Calculated properties

We ran PBE on monoclinic C2 Ge1 Si4 Sn1 (space group Pm, no. 6) (1 + 1 superlattice) and found that its average distance from Ge to its 3 nearest neighbors is 2.097 Å and its average distance from Sn to its 3 nearest neighbors is 2.234 Å.